Calculated properties

Compound  Space group  Theory  Result
Ti6VIr5  Cmmm  DFT-r2SCAN  Im ε_inter at ħω = 3 eV 18; Im ε_inter at ħω = 5 eV 14
rhombohedral PdIr2Cr  R-3m  DFT-r2SCAN  Im ε_inter at ħω = 3 eV 20; Im ε_inter at ħω = 5 eV 6.7
trigonal Al6Ta10B  P-31m  DFT-r2SCAN  Im ε_inter at ħω = 3 eV 15; Im ε_inter at ħω = 5 eV 9.0
orthorhombic BiSn3  Immm  r2SCAN+rVV10  Im ε_inter at ħω = 0.5 eV 143; Im ε_inter at ħω = 0.75 eV 56; Im ε_inter at ħω = 1 eV 39; Im ε_inter at ħω = 1.25 eV 59; Im ε_inter at ħω = 1.5 eV 32; Im ε_inter at ħω = 2 eV 18
trigonal Bi5Au3Sb  P31m  r2SCAN+rVV10  Im ε_inter at ħω = 3 eV 5.8; Im ε_inter at ħω = 5 eV 3.3
monoclinic PrP2 (praseodymium diphosphide)  P2_1/c  DFT-r2SCAN  Im ε_inter at ħω = 3 eV 13; Im ε_inter at ħω = 5 eV 12
SrYCu2  Amm2  DFT-r2SCAN  Im ε_inter at ħω = 3 eV 4.9; Im ε_inter at ħω = 5 eV 2.8
tetragonal AuTi2HfN  P4/mmm  DFT-r2SCAN  Im ε_inter at ħω = 0.5 eV 24; Im ε_inter at ħω = 0.75 eV 20; Im ε_inter at ħω = 1 eV 35; Im ε_inter at ħω = 1.25 eV 25; Im ε_inter at ħω = 1.5 eV 24; Im ε_inter at ħω = 2 eV 21
orthorhombic ordered SrGa1.5Al0.5  Fmmm  DFT-r2SCAN  Im ε_inter at ħω = 0.5 eV 17; Im ε_inter at ħω = 0.75 eV 20; Im ε_inter at ħω = 1 eV 16; Im ε_inter at ħω = 1.25 eV 11; Im ε_inter at ħω = 1.5 eV 19; Im ε_inter at ħω = 2 eV 12
orthorhombic Ga5Sr2Ge  Cmcm  DFT-r2SCAN  Im ε_inter at ħω = 3 eV 16; Im ε_inter at ħω = 5 eV 6.0
trigonal MnBaAsO6  P312  r2SCAN+U  Im ε_inter at ħω = 3 eV 1.5; Im ε_inter at ħω = 5 eV 2.3
monoclinic Pt5IrSc4  C2/m  DFT-r2SCAN  Im ε_inter at ħω = 0.5 eV 77; Im ε_inter at ħω = 0.75 eV 56; Im ε_inter at ħω = 1 eV 39; Im ε_inter at ħω = 1.25 eV 32; Im ε_inter at ħω = 1.5 eV 28; Im ε_inter at ħω = 2 eV 19
PaPdP2  I4/mmm  DFT-r2SCAN  Im ε_inter at ħω = 0.5 eV 22; Im ε_inter at ħω = 0.75 eV 21; Im ε_inter at ħω = 1 eV 28; Im ε_inter at ħω = 1.25 eV 37; Im ε_inter at ħω = 1.5 eV 30; Im ε_inter at ħω = 2 eV 25
LaPdSiN  P4/nmm  DFT-r2SCAN  Im ε_inter at ħω = 3 eV 5.7; Im ε_inter at ħω = 5 eV 6.7
cubic MoVTi2  Fm-3m  DFT-r2SCAN  Im ε_inter at ħω = 3 eV 22; Im ε_inter at ħω = 5 eV 9.7
trigonal Mn3LiSe2S4  P-3m1  r2SCAN+rVV10  Im ε_inter at ħω = 3 eV 9.1; Im ε_inter at ħω = 5 eV 5.1